crystal	space group	case	theory	remark	result
Cr2SbTe	P-6m2	(11-20) surface, 8.0 Å film	PBEsol	-	mean distance to the nearest neighbour 2.660 Å; distance between the film's outermost nuclei 6.395 Å; shortest distance between two atoms 2.628 Å
monoclinic GeSi2O6	C2	O-site N (NO) (site 2 of 3), x_N = 4.17%	PBEsol	-	net spin moment of the cell 1 μB; largest spin moment on one atom 0.555 μB
orthorhombic PdNiGe2(100) surface	Pmn2_1	7.0 Å thick	PBE	doubtful: it includes the strain energy of another functional's geometry	surface energy 1.21 J/m2
monoclinic IrCo4(001) surface	C2/m	5.4 Å thick	PBE	-	spin polarisation near the Fermi level -45.08 %; largest spin moment on one atom 1.814 μB
trigonal Ba3N	P-31m	neutral N vacancy (VN), barium-rich, 24 atoms/cell	r2SCAN	-	defect formation energy 0.56 eV
rhombohedral MnBi2Te4	R-3m	2D slab, 2-layer	PBE+D3(BJ)	-	electron affinity 4.10 eV
trigonal Sn2CSi	P3m1	-	SevenNet-l3i5 (machine-learned potential)	-	energy of formation 0.69 eV/atom
hexagonal YMn6Si4Ge2	P6/mmm	-	MACE-MPA-0 (machine-learned potential)	-	shear modulus (Hill average) 81.86 GPa; Young's modulus (Hill average) 199.7 GPa; elastic constant C11 209.0 GPa; elastic constant C12 70.93 GPa; elastic constant C13 52.51 GPa; elastic constant C33 308.6 GPa
monoclinic ScVAs2Cl2	Pm	-	PBE+D2	-	calculated smallest direct gap 0.408 eV
tetragonal aluminum tantalate (AlTaO4)	I4_1md	-	mBJ	-	calculated band gap 4.19 eV
tetragonal Li4PH(001) surface	I4_1/a	15.1 Å thick	PBEsol	-	ionization energy 3.40 eV
orthorhombic RuNi2Si6(001) surface	Immm	11.7 Å thick	PBE	-	mean distance to the nearest neighbour 2.371 Å; distance between the film's outermost nuclei 9.985 Å; shortest distance between two atoms 2.327 Å